Computed values

crystal & case & theory & remark & +2/+1 trap level above the SnO valence band edge [eV] \\
\hline
O vacancy near the a-Al$_{2}$O$_{3}$/SnO(001) interface & at a depth of 0.8 Å in amorphous Al$_{2}$O$_{3}$ from interface 2, 2-fold coordinated by Al & TASK & one site in one model; a metastable level in HSE06; includes a wider rearrangement of the stack; not converged with the cell's size; a lower structure may be missing; the same calculation in HSE06 missed its lab check & 0.41 \\